Simulation summary

| compound | space group | method | theoretical band gap with SOC [eV] | measured |
|---|---|---|---|---|
| Ag2Ni2PtO6 | C2/m | r2SCAN+U | 0.00 | - |
| Au6Bi2Ge | #164 | DFT-HSE06 | 0.00 | - |
| Bi2CuIrO8 | #65 | DFT-r2SCAN | 0.00 | - |
| Ga6MgSn2 | #12 | DFT-r2SCAN | 0.00 | - |
| Ga4InPt | #11 | DFT-r2SCAN | 0.00 | - |
| Rh2Ti3W | #123 | DFT-r2SCAN | 0.00 | - |
| BaRhAuBi2 | P21/m | r2SCAN+rVV10 | 0.00 | - |
| TaBS | R-3m | DFT-HSE06 | 0.00 | - |
| BaIrSr6 | #15 | DFT-r2SCAN | 0.00 | - |
| Au3Ca3Ga8 | #12 | DFT-r2SCAN | 0.00 | - |
| LiCm2RuO6 | #14 | DFT-r2SCAN | 0.71 | - |
| C2CrU | #62 | DFT-r2SCAN | 0.00 | - |
| BaBi2MgZn | #156 | DFT-HSE06 | 0.00 | - |
| Ca8Ir2Au | Cm | DFT-r2SCAN | 0.00 | - |
| Hf3In3Ti2 | #193 | DFT-r2SCAN | 0.00 | - |
| AgIn2MnTe4 | #42 | r2SCAN+rVV10 | 0.00 | - |
| RbAu2F8 | P-1 | DFT-r2SCAN | 0.00 | - |
| F11Hf2Sr | #72 | DFT-r2SCAN | 0.00 | - |
| Ca2In6Sn | #164 | DFT-r2SCAN | 0.00 | - |
| In7Ga2Sn2 | C2/m | DFT-r2SCAN | 0.00 | - |
| Zr5ZnSb3 | P63/mcm | DFT-r2SCAN | 0.00 | - |
| AuCa4Cu3 | #25 | DFT-r2SCAN | 0.00 | - |
| CrRe3Sc2 | #166 | DFT-r2SCAN | 0.00 | - |
| OsSi2Zr2 | #127 | DFT-r2SCAN | 0.00 | - |
| Ge6V2W | #21 | DFT-r2SCAN | 0.00 | - |
| AgF6Te | #163 | DFT-HSE06 | 0.00 | - |
| As2La6PSb3 | #12 | r2SCAN+rVV10 | 0.00 | - |
| SrPd2Bi2 | P4/nmm | DFT-HSE06 | 0.00 | band gap = 0 eV (CaBe2Ge2 type, a metal, no gap) |
| S8V4W | #194 | DFT-r2SCAN | 0.00 | - |
| Hf4In3 | #191 | DFT-r2SCAN | 0.00 | - |
| Ru5Ir3 | Pmm2 | DFT-r2SCAN | 0.00 | - |
| Ca2Cu3Sn4Zn | #115 | DFT-r2SCAN | 0.00 | - |